gas-phase dissociation GaMe2(NiPr2)⁺ → GaMe2 + NiPr2⁺ (rearranged); ωB97M-V//ωB97X-D3(BJ) (remark: not checked against measurements); dissociation energy at 0 K 0.93 eV
the gas-phase dissociation CoCp(vtms)⁻ → CoCp⁻ + SiMe3(vinyl), vtms: vinyltrimethylsilane; ωB97M-V//ωB97X-D3(BJ) (remark: not checked against measurements; a structure keeps a stray imaginary mode); dissociation energy at 0 K 2.03 eV